Formula	Space group	System	Functional	Remark	A<sub>iso</sub>(²⁵Mg) [MHz]	Anisotropic ²⁵Mg hyperfine coupling constant b (A∥ = a + 2b) [MHz]
MgO	Fm-3m	Mn on Mg's site, charge +2, spin 3/2, about Oh symmetry, nucleus: Mg with 6 O at 2.06 to 2.13 Å, 3.0 Å from the atom with the most spin, mean of 12 alike	r2SCAN on HSE06 geometries	the isotropic part lacks core polarization	-0.57	-0.20